According to SCAN, an isolated sheet of SnHgSe₂ has a hole mass (harmonic mean over directions) of 0.764 m_e.

At the r²SCAN level, ScAl₂GaO₆ (R3) (shear strain of +1.12% between the [11̄00] and [0001] directions) (remark: doubtful) shows a hole mass (harmonic mean over directions) of 4.207 m_e.

According to LAK, CaMgNH (C2) has a hole mass (harmonic mean over directions) of 1.232 m_e.

According to PBE, ordered Ge₁.₅Si₁.₅N₄ (P6̄) (+3.6% biaxial strain parallel to (0001), zero out-of-plane strain) (remark: doubtful) has a hole mass (harmonic mean over directions) of 2.116 m_e.